orthorhombic Al2 N5 Sc3 in Immm, no. 71
functional: PET-OMat-S+D3(BJ) (machine-learned potential)
average volume per atom: 10.1 Å³ per atom

trigonal Ge in P-3m1, no. 164, Al substitutional, substitution level 1/36
functional: LAK
remark: doubtful: it includes the strain energy of another functional's geometry
substitution energy E_sub: 0.36 eV

trigonal Al8 S3 Se5 in P3m1, no. 156, Sn substituting for Al (site 5 of 8), substitution level 1/24
functional: r2SCAN0
remark: doubtful
net spin magnetisation per cell: 1 Bohr magnetons

tetragonal As4 Ga1 In4 P1 (100) in I-4m2, no. 119, 8.4 Å thick film
functional: HSE06
ionization energy: 5.32 eV

monoclinic Al2 Ga2 Sr1 (010) in C2/m, no. 12, 8.8 Å thick film
functional: PET-OMat-S (machine-learned potential)
E_surf: 0.67 J/m^2

monoclinic Bi2 S3 Sb2 Se1 Te2 in Pm, no. 6
functional: LDA
enthalpy of mixing ΔH_mix from the P2/m end members BiSbSe2Te and BiSbS2Te: -0.519 meV per atom

rhombohedral As1 Sb1 (11-20) in R3m, no. 160, 6.1 Å thick film
functional: LDA
ionization energy: 4.89 eV

InAl2P3 in P3m1, (11-20) surface, 6.0 Å film
functional: PBEsol+D3(BJ)
remark: doubtful: it includes the strain energy of another functional's geometry
E_surf: 1.19 J/m^2

hexagonal Mg1 O3 Zn2 in P63mc, no. 186, Ga substituting for Zn (site 2 of 2), substitution level 1/12
functional: WC
remark: doubtful: it includes the strain energy of another functional's geometry
substitution energy E_sub: 0.04 eV

hexagonal Ge3 N8 Si3 in P-6, no. 174
functional: PBEsol
formation enthalpy: -0.68 eV/atom

trigonal N2 Ti1 W1 in P-3m1, no. 164
functional: RPBE
remark: doubtful: it includes the strain energy of another functional's geometry
formation enthalpy: -0.72 eV/atom

monoclinic In2 Mg1 Sb1 (010) in Cm, no. 8, 8.2 Å thick film
functional: PBEsol
DOS within ~0.2 eV of EF: 0.391 states/eV per atom